- clean Mo(110), surface Mo atom (bonded to H and 10 Mo; level with the adsorbate-free surface's top heavy atom; one of 2 alike) beside the adsorbed product of the step NMe2* → MeN=CH2* + H* (earlier: NMe2 is adsorbed alone), surface concentration Γ = 0.89 nm⁻²: PBEsol ΔSCF on r²SCAN+rVV10 geometries (remark: its lab check passed, but had no case like this; the product may have lower forms) binding energy E_b of the molybdenum 3d5/2 level with respect to the Fermi energy after calibration to one experimental line 227.72 eV, Mo 3d5/2 relative binding energy (substrate line set to zero) -0.18 eV